Task: estimate the r2SCAN+U result for CeBi₂MnO₆ in R3.
Answer: average volume per atom 15.1 Å³/atom

Q: What does r2SCAN+rVV10 give for C₁₄H₈N₆S₂ in P1̄?
A: The average volume per atom is 10.7 Å³/atom.

Q: What does DFT-r2SCAN give for MnPdAu₄ in C2/m?
A: The average volume per atom is 16.9 Å³/atom.

Q: What does DFT-r2SCAN give for V₁₂IrSn₃ in Pmmm?
A: The average volume per atom is 14.8 Å³/atom.